{"formula": "low-cristobalite SiO2(101) (single-silanol coverage: 4.9 nm⁻²)", "case": "band of the umbrella of CH3 bonded to C (6 modes per cell) at the reacting site after the step O-H* + Hf(OiPr)4 → O-Hf(OiPr)3* + iPrOH, 1.6 nm² cell", "xc": "rev-vdW-DF2", "remark": "such values missed their lab check in r2SCAN+rVV10; the product may have lower forms", "mean harmonic wavenumber weighted by IR intensity [cm^-1]": 1351}